formula; symmetry; functional; volume [Å³/atom]
HgZnSe2; P3m1; PBEsol; 25.6